When Ba₂TbSbO₆ [Fm-3m, #225] is calculated with HSE06 (remark: 4f moments left out), the net spin moment is 0.0 μ_B/atom.

We ran r2SCAN+rVV10 on NbTcO₄Cl₄ [Amm2, #38] and found that its net spin moment is 0.0 μ_B/atom.

When SrTeO4 [Pbcn] is calculated with r2SCANh, the net spin moment is 0.0 μ_B/atom.

We ran PBEsol on Cs2TlGaF6 [Fm-3m] and found that its net spin moment is 0.0 μ_B/atom.

We ran PBE on VMoO₅ [P4/nmm, #129] and found that its net spin moment is 0.0 μ_B/atom.

We ran PBE0 on CsBiF6 [Fm-3m] and found that its net spin moment is 0.0 μ_B/atom.

When Cs₂RuH₆Te [P-3m1, #164] is calculated with r2SCAN, the net spin moment is 0.0 μ_B/atom.

When GdOI [Pmmn, #59] is calculated with PBE, the net spin moment is 0.0 μ_B/atom.